{"formula": "La2Pd3AuSn4", "sg": "P-4m2", "xc": "DFT-r2SCAN", "CIELAB lightness L*": 77, "CIELAB a*": 0.00, "CIELAB yellow-blue coordinate b*": 15, "C*ab": 15}
{"formula": "Mg-Tl compound Mg5Tl2", "sg": "No. 72", "xc": "DFT-r2SCAN", "CIELAB lightness L*": 91, "CIELAB a*": 0.00, "CIELAB yellow-blue coordinate b*": 1, "C*ab": 1}
{"formula": "Y4Ni3Sn", "sg": "Pmm2", "xc": "DFT-r2SCAN", "CIELAB lightness L*": 79, "CIELAB a*": -1, "CIELAB yellow-blue coordinate b*": 5, "C*ab": 5}
{"formula": "Sc-Zr-Ni-Al compound ScZr2Ni3Al3", "sg": "No. 38", "xc": "DFT-r2SCAN", "CIELAB lightness L*": 81, "CIELAB a*": -1, "CIELAB yellow-blue coordinate b*": 3, "C*ab": 4}
{"formula": "Sr-Pd-Al compound SrPd9Al2", "sg": "No. 141", "xc": "DFT-r2SCAN", "CIELAB lightness L*": 79, "CIELAB a*": -1, "CIELAB yellow-blue coordinate b*": 3, "C*ab": 3}
{"formula": "Ta-Zn compound Ta5Zn", "sg": "No. 123", "xc": "DFT-r2SCAN", "CIELAB lightness L*": 79, "CIELAB a*": 2, "CIELAB yellow-blue coordinate b*": 5, "C*ab": 5}
{"formula": "SnCaS2F", "sg": "No. 129", "xc": "r²SCAN+rVV10", "CIELAB lightness L*": 45, "CIELAB a*": 1, "CIELAB yellow-blue coordinate b*": -1, "C*ab": 1}
{"formula": "Zr5InSb2 (zirconium indium antimonide)", "sg": "No. 140", "xc": "DFT-r2SCAN", "CIELAB lightness L*": 74, "CIELAB a*": 1, "CIELAB yellow-blue coordinate b*": 7, "C*ab": 7}
{"formula": "Mg2NiGa", "sg": "P63/mmc", "xc": "DFT-r2SCAN", "CIELAB lightness L*": 81, "CIELAB a*": 4, "CIELAB yellow-blue coordinate b*": 9, "C*ab": 10}
{"formula": "Zr4RhSi (zirconium rhodium silicide)", "sg": "No. 124", "xc": "DFT-r2SCAN", "CIELAB lightness L*": 80, "CIELAB a*": -1, "CIELAB yellow-blue coordinate b*": 8, "C*ab": 8}
{"formula": "RbPtP (rubidium platinum phosphide)", "sg": "No. 187", "xc": "r²SCAN+rVV10", "CIELAB lightness L*": 82, "CIELAB a*": -6, "CIELAB yellow-blue coordinate b*": 4, "C*ab": 7}
{"formula": "Rb6HgO2 (rubidium mercury oxide)", "sg": "No. 162", "xc": "r²SCAN+rVV10", "CIELAB lightness L*": 46, "CIELAB a*": -5, "CIELAB yellow-blue coordinate b*": 21, "C*ab": 21}
{"formula": "Y-Au-Ga compound Y5Au4Ga", "sg": "No. 123", "xc": "DFT-r2SCAN", "CIELAB lightness L*": 76, "CIELAB a*": 0.00, "CIELAB yellow-blue coordinate b*": 10, "C*ab": 10}
{"formula": "Ca-Hf-Zn compound CaHfZn", "sg": "No. 129", "xc": "DFT-r2SCAN", "CIELAB lightness L*": 77, "CIELAB a*": 3, "CIELAB yellow-blue coordinate b*": 2, "C*ab": 4}
{"formula": "Sc8GeAs3Se4", "sg": "No. 166", "xc": "DFT-r2SCAN", "CIELAB lightness L*": 65, "CIELAB a*": 1, "CIELAB yellow-blue coordinate b*": 0.00, "C*ab": 1}
{"formula": "Y2Rh3Sb", "sg": "P63/mmc", "xc": "DFT-r2SCAN", "CIELAB lightness L*": 81, "CIELAB a*": -3, "CIELAB yellow-blue coordinate b*": 4, "C*ab": 5}